DFT results

Y2PI (P63/mmc), no spin | DFT-r2SCAN | bulk modulus K: 56 GPa
rhombohedral lead zinc fluoride Pb₂ZnF₆ (R3̄, rhombohedral) | DFT-r2SCAN | mass per unit volume: 6.57 g cm⁻³ | energy above the convex hull of competing phases: 66 meV per atom | cohesive energy of the solid: 3.89 eV per atom
Zr2V3Fe (R-3m) | DFT-r2SCAN | mean atomic volume: 16.1 Å^3/atom
ZrTeI (P-1) | DFT-r2SCAN | mass per unit volume: 5.55 g cm⁻³ | energy above the convex hull of competing phases: 48 meV per atom | cohesive energy of the solid: 4.13 eV per atom | density of states at the Fermi level: 0.11 per eV per atom